Formula; Case; Theory; Remark; Result
β-trisilicon tetranitride; H–C complex (H_{i}–C_{N}); r2SCAN; -; metastable (1-/2-) defect level above the top of the valence band 2.80 eV
baddeleyite (zirconium(IV) oxide); Si–Mg complex (Si_{Zr}–Mg_{Zr}); HSE06; the host may rearrange around Mg_Zr–Si_Zr(0); "metastable (0/1-) defect level above the top of the valence band 1.87 eV; metastable (0/1-) defect level below the bottom of the conduction band 3.34 eV"